Computed values

Task: estimate the PET-OMat-S (machine-learned potential) result for V12W2SiGe (#202).
Answer: V/N 14 A^3/atom

Q: What does MS0 give for Ba2CdSe2F2 (P-4m2)?
A: The E_form is -2.5 eV per atom.

Task: estimate the DFT (PBEsol) result for KB2AsO6 (#148) (remark: doubtful).
Answer: hole effective mass mh* harmonically averaged over directions 3.091 m_e

Task: estimate the SevenNet-0 (machine-learned potential) result for MnFe3 (#59) (remark: without LO-TO splitting).
Answer: highest-frequency Γ mode without LO–TO splitting 269 1/cm